Zr2ZnN [#63], neutral N vacancy
functional: r2SCAN
change in total cell magnetization due to one vacancy: 0.00 μB

Co2FeSi [Fm-3m], neutral Co vacancy
functional: r2SCAN
change in total cell magnetization due to one vacancy: -2.72 μB

Ruddlesden–Popper SRO327 [#139], neutral O vacancy
functional: r2SCAN
change in total cell magnetization due to one vacancy: 0.22 μB

dilithium cuprate [#71], neutral O vacancy
functional: r2SCAN
change in total cell magnetization due to one vacancy: 2 μB

Ca3Ga2N4 [#15], neutral N vacancy
functional: r2SCAN
change in total cell magnetization due to one vacancy: 1 μB

Y2AuSe [#63], neutral Se vacancy
functional: r2SCAN
change in total cell magnetization due to one vacancy: 0.00 μB

Ca2PtIrO6 [P21/c], neutral O vacancy
functional: r2SCAN
change in total cell magnetization due to one vacancy: 0.00 μB

CdAlSbS [#29], neutral S vacancy
functional: r²SCAN+rVV10
change in total cell magnetization due to one vacancy: 0.00 μB

LaZrSbO6 [P312], neutral O vacancy
functional: HSE06
change in total cell magnetization due to one vacancy: 0.00 μB

PtIn6Ga2O8 [#225], neutral O vacancy
functional: r2SCAN
change in total cell magnetization due to one vacancy: 0.00 μB

Pb2HfTiO6 [#107], neutral O vacancy
functional: r²SCAN+U
change in total cell magnetization due to one vacancy: 0.00 μB

Magnéli phase V6O11, neutral vanadium vacancy
functional: r²SCAN+U
change in total cell magnetization due to one vacancy: -5 μB